Calculated properties

Crystal & Case & Theory & Remark & Thermodynamic threshold energy at 0 K [eV] \\
\hline
CI⁻ + Cl dissociation channel of electron attachment to an isolated CClI molecule & - & r2SCAN-D4//ωB97X-D3(BJ) & not checked against measurements & 1.57 \\
electron-impact fragmentation of HC3N gas into the anion CHCC⁻ and the atomic cation N⁺ & parent molecule: cyanoacetylene & PBE0-D3(BJ)//ωB97X-D3(BJ) & not checked against measurements; a ground state's spin is unsure & 21.01 \\
gas-phase dissociative electron attachment e⁻ + ZnCpEt → ZnEt⁻ + Cp & - & B2GP-PLYP-D3(BJ)//ωB97X-D3(BJ) & not checked against measurements & 2.33 \\
reaction C2F3Br(g) + e⁻ → C2F3⁺(g) + Br(g) + 2e⁻ & parent molecule: bromotrifluoroethylene & PBE0-D3(BJ)//ωB97X-D3(BJ) & a ground state's spin is unsure & 13.30 \\
the gas-phase ion-pair formation e⁻ + SiHMe(OEt) → SiMe(OEt)⁺ + H⁻ + e⁻ & - & r2SCAN-D4//ωB97X-D3(BJ) & not checked against measurements & 9.35 \\
electron-induced heterolytic dissociation AlCl3(C2H4) → AlCl3⁻ + C2H4⁺ in the gas phase & - & CCSD(T)//ωB97X-D3(BJ) & not checked against measurements & 9.65 \\
gas-phase dissociative electron attachment e⁻ + Zn(allyl)2 → Zn(allyl)⁻ + allyl & - & CCSD(T)//ωB97X-D3(BJ) & not checked against measurements & 1.30 \\
reaction CH2ClCH2Cl(g) + e⁻ → CH2ClCHCl⁺(g) + H(g) + 2e⁻ & parent molecule: 1,2-dichloroethane & ωB97M-V//ωB97X-D3(BJ) & - & 12.20 \\
gas-phase dissociative ionization e⁻ + GeMe(OH)2 → Ge(OH)2⁺ + CH3 + 2 e⁻ & - & r2SCAN-D4//ωB97X-D3(BJ) & not checked against measurements & 10.50 \\
the gas-phase ion-pair formation e⁻ + AlMe(OSiH3) → AlMe⁺ + SiH3O⁻ + e⁻ & - & B2GP-PLYP-D3(BJ)//ωB97X-D3(BJ) & not checked against measurements & 8.84 \\
appearance of O⁺ from gaseous SO2I2 under electron impact (co-products: SOI2 + 2 e⁻) & - & ωB97M-V//ωB97X-D3(BJ) & not checked against measurements & 17.78 \\
reaction WFCl3(g) + e⁻ → WFCl2⁺(g) + Cl(g) + 2e⁻ & - & ωB97M-V//ωB97X-D3(BJ) & not checked against measurements; a ground state's spin is unsure & 12.12 \\
reaction WSF(g) + e⁻ → WF⁺(g) + S(g) + 2e⁻ & - & r2SCAN-D4//ωB97X-D3(BJ) & not checked against measurements & 13.88 \\
appearance of O⁺ from gaseous AsOCl2 under electron impact (co-products: AsCl2 + 2 e⁻) & - & r2SCAN-D4//ωB97X-D3(BJ) & not checked against measurements & 17.19 \\
gas-phase dissociative ionization e⁻ + Si(OH)(OMe)3 → Si(OH)(OMe)2⁺ + OCH3 + 2 e⁻ & - & B2GP-PLYP-D3(BJ)//ωB97X-D3(BJ) & not checked against measurements & 11.49 \\
gas-phase dissociative electron attachment e⁻ + Mo(iPrCp)H2 → Mo(iPrCp)H⁻ + H & - & ωB97M-V//ωB97X-D3(BJ) & not checked against measurements; a ground state's spin is unsure & 2.01 \\
SiCl2(NH2)⁺ + NH2⁻ channel in the electron-impact ion-pair dissociation of gas-phase SiCl2(NH2)2 & - & CCSD(T)//ωB97X-D3(BJ) & not checked against measurements & 11.03 \\
polar dissociation of an isolated CH3CF=CH2 molecule to CH3CFCH⁺ and H⁻ by electron impact & parent molecule: 2-fluoropropene & B2GP-PLYP-D3(BJ)//ωB97X-D3(BJ) & not checked against measurements & 13.35 \\
the gas-phase dissociative electron attachment e⁻ + GeH(NMe2) → GeH⁻ + NMe2 & - & B2GP-PLYP-D3(BJ)//ωB97X-D3(BJ) & not checked against measurements & 2.32 \\
gas-phase ion-pair formation e⁻ + Fe(CO)4(NCMe) → Fe(CO)4⁻ + MeCN⁺ + e⁻ & NCMe: acetonitrile & ωB97M-V//ωB97X-D3(BJ) & not checked against measurements; the double hybrid and the other functionals disagree & 10.79 \\
the gas-phase dissociative electron attachment e⁻ + CoH(CO)3 → CoH(CO)2⁻ + CO & - & ωB97M-V//ωB97X-D3(BJ) & not checked against measurements; unsure, as CCSD(T) disagrees; the double hybrid and the other functionals disagree & -0.05 \\
gas-phase DEA reaction e⁻ + PtF → Pt⁻ + F & - & PBE0-D3(BJ)//ωB97X-D3(BJ) & not checked against measurements & 1.53 \\
appearance of Br⁺ from gaseous MoClBr4 under electron impact (co-products: MoClBr3 + 2 e⁻) & - & B2GP-PLYP-D3(BJ)//ωB97X-D3(BJ) & not checked against measurements & 13.20 \\
gas-phase dissociative ionization e⁻ + SiMe2Br2 → SiMe2Br⁺ + Br + 2 e⁻ & - & CCSD(T)//ωB97X-D3(BJ) & not checked against measurements & 10.84 \\
gas-phase ion-pair formation e⁻ + YCl3(SMe2) → YCl2(SMe2)⁺ + Cl⁻ + e⁻ & - & r2SCAN-D4//ωB97X-D3(BJ) & not checked against measurements & 7.51 \\
gas-phase dissociative ionization e⁻ + cyclopentanone → C5H7O⁺ (SMILES O=C1[CH]CCC1) (rearranged) + H + 2 e⁻ & - & B2GP-PLYP-D3(BJ)//ωB97X-D3(BJ) & this method's mean absolute error is over its lab check's limit & 11.20 \\
electron-induced heterolytic cleavage GeCl2(OH)2 → GeCl(OH)2⁺ + Cl⁻ in the gas phase & - & CCSD(T)//ωB97X-D3(BJ) & not checked against measurements & 8.44 \\
appearance of Cl⁺ from gaseous HfCl(NH2)3 under electron impact (co-products: Hf(NH2)3 + 2 e⁻) & - & ωB97M-V//ωB97X-D3(BJ) & not checked against measurements & 18.54 \\
the gas-phase dissociative ionization e⁻ + Ge(OH)(Me-amd) → Ge(OH) + Me-amd⁺ (rearranged) + 2 e⁻ & Me-amd: N,N'-dimethylacetamidinato & PBE0-D3(BJ)//ωB97X-D3(BJ) & not checked against measurements & 11.80 \\
the gas-phase dissociative ionization e⁻ + ZnMe(SH) → ZnMe⁺ + SH + 2 e⁻ & - & PBE0-D3(BJ)//ωB97X-D3(BJ) & not checked against measurements & 10.95 \\
gas-phase dissociative ionization e⁻ + SeH(NMe2) → SeH⁺ + NMe2 + 2 e⁻ & - & r2SCAN-D4//ωB97X-D3(BJ) & not checked against measurements & 11.63 \\
reaction TaCl4(NH2)(g) + e⁻ → TaCl3(NH2)⁺(g) + Cl(g) + 2e⁻ & - & r2SCAN-D4//ωB97X-D3(BJ) & not checked against measurements & 10.64 \\